Calculated properties

wurtzite BeO in P63mc, +3.6% biaxial strain in the (0001) plane, other dimensions held by GW (G0W0@PBE) -> calculated minimum direct energy gap 9.255 eV [experimental value: unstrained BeO (P63mc): band gap 10.6 eV]
BiSbSeTe2, two-dimensional crystal by r²SCAN (remark: doubtful) -> ionization energy 5.40 eV
dhcp palladium by GGA-PBEsol -> DOS near EF (about ±0.2 eV) 2.165 states/eV per atom, avg. Fermi velocity vF 2.377 10⁵ m/s, G_VRH 46.01 GPa, VRH Young's modulus 128.4 GPa, C11 268.4 GPa, C12 191.1 GPa [experimental value: Pd (Fm-3m): shear modulus 43 GPa (polycrystal, 298 K, coarse-grained, ultrasonic), Young's modulus 113 GPa (291 K)]
B2NP in P-6m2 by MACE-MPA-0+D3(BJ) (machine-learned potential) -> E_f 0.06 eV/atom